Simulation summary

## AlMnLa₂ (space group Fm-3m)
r²SCAN results
max. atomic moment: 4.50 μ_B
magnetization: 0.00 T
magnitude of the spin polarisation of the Fermi-level density of states: 0.0 %
energy by which FM order is favored over the best competing order: -9.7 meV per magnetic atom

## RbMnO2 (space group Cmcm)
r2SCAN+U+rVV10 results
max. atomic moment: 3.35 μ_B
magnetization: 0.00 T
energy by which FM order is favored over the best competing order: -38 meV per magnetic atom

## TcAgCl₆ (space group Pc)
r2SCAN+rVV10 results
max. atomic moment: 1.77 μ_B
magnetization: 0.13 T
magnitude of the spin polarisation of the Fermi-level density of states: 100 %
energy by which FM order is favored over the best competing order: 17.8 meV per magnetic atom

## PdRh₂NiMn₄ (space group I4/mmm)
r²SCAN results
max. atomic moment: 3.90 μ_B
magnetization: 1.91 T
magnitude of the spin polarisation of the Fermi-level density of states: 54 %
energy by which FM order is favored over the best competing order: 56 meV per magnetic atom

## CrLuB₄ (space group Cmmm)
PBEsol results
max. atomic moment: 0.69 μ_B
magnetization: 0.00 T
magnitude of the spin polarisation of the Fermi-level density of states: 0.0 %
energy by which FM order is favored over the best competing order: -20 meV per magnetic atom

## KVWBr6 (space group R3)
r2SCAN+rVV10 results
max. atomic moment: 2.60 μ_B
magnetization: 0.00 T

## NbRuO₄ (space group Cmmm)
r²SCAN results
max. atomic moment: 0.58 μ_B
magnetization: 0.00 T
magnitude of the spin polarisation of the Fermi-level density of states: 0.0 %
energy by which FM order is favored over the best competing order: -11.3 meV per magnetic atom

## NiKO₂ (space group I-42d)
r2SCAN+U results
max. atomic moment: 1.81 μ_B
magnetization: 0.00 T
energy by which FM order is favored over the best competing order: -175 meV per magnetic atom